Computed values

TASK gives Cs<sub>2</sub>AlGaS<sub>4</sub> [C2] a CBM effective mass of 1.80 m_e. PBEsol+U gives PbZn<sub>2</sub>O<sub>3</sub> [Immm] (at 2.5 GPa) a CBM effective mass of 0.92 m_e. DFT-r2SCAN predicts that La3Au3Sb4 [I-43d] has a CBM effective mass of 0.30 m_e. r²SCAN+D4 gives Al<sub>2</sub>GaPAs<sub>2</sub> [Imm2] (under +4.5% shear between [100] and [001]) (remark: doubtful: the differences between the cells may be largely numerical noise or rounding) a CBM effective mass of 0.33 m_e.